First-principles data

Task: estimate the DFT-PBE result for orthorhombic GaAuGeTe<sub>4</sub> (#39).
Answer: formation energy per atom -0.12 eV per atom

Task: estimate the r²SCAN+rVV10 result for orthorhombic Al<sub>4</sub>PtCoRh<sub>2</sub> (#65) (remark: doubtful: it includes the strain energy of another functional's geometry).
Answer: formation energy per atom -0.98 eV per atom

Task: estimate the MACE-MPA-0 (machine-learned potential) result for PbGeO2 (Cmc21).
Answer: formation energy per atom -1.20 eV per atom

Q: What does DFT (LDA) give for tetragonal ordered AlAs<sub>0.5</sub>Sb<sub>0.5</sub> (#115)?
A: The lowest zone-centre optic mode frequency (negative when imaginary) is 75.78 cm^-1.

Task: estimate the DFT-PBEsol result for monoclinic ordered Hf<sub>0.25</sub>Ti<sub>0.75</sub>Si (#11) (remark: doubtful: it includes the strain energy of another functional's geometry).
Answer: formation energy per atom -0.85 eV per atom

Task: estimate the DFT-PBE result for ottemannite Sn<sub>2</sub>S<sub>3</sub> (remark: doubtful).
Answer: CBM effective mass 0.51 m0

Q: What does DFT-PBE give for hexagonal SnTa<sub>3</sub>Se<sub>6</sub> (#193)?
A: The atomic volume is 24.4 Å³ per atom.

Task: estimate the DFT-PBE result for tetragonal GaIn<sub>2</sub>As<sub>3</sub> (#119).
Answer: a 4.269 Å, unit-cell parameter c 18.14 Å, mass density 5.266 g/cm3, mean NN distance 2.596 Å, shortest In–X distance (X in the first shell) 2.653 Å and longest In–X distance (X = first-shell neighbor) 2.659 Å

Q: What does MACE-MPA-0 (machine-learned potential) give for orthorhombic ordered Al<sub>0.5</sub>In<sub>0.5</sub>As<sub>0.5</sub>Sb<sub>0.5</sub> (#25) (remark: without LO-TO splitting)?
A: The highest phonon wavenumber at q = 0 (without LO–TO splitting) is 299 cm^-1.

Q: What does DFT-PBEsol give for rhombohedral Cs<sub>2</sub>GeCl<sub>3</sub>I<sub>3</sub> (#160)?
A: The formation energy per atom is -1.25 eV per atom.

Q: What does DFT-r2SCAN give for rhombohedral Al<sub>2</sub>NP (#160) (Pm-ordered, unlike-pair fraction 50%)?
A: The a is 3.519 Å, the unit-cell parameter c is 17.00 Å, the mass density is 2.734 g/cm3 and the mean NN distance is 2.027 Å.

Task: estimate the DFT-r2SCAN result for Si8C5Ge3 (Pm) (at 20 GPa).
Answer: a 6.314 Å, b-axis lattice constant 2.840 Å, unit-cell parameter c 10.84 Å, mass density 4.363 g/cm3, mean NN distance 1.850 Å and shortest Si–X distance (X in the first shell) 1.799 Å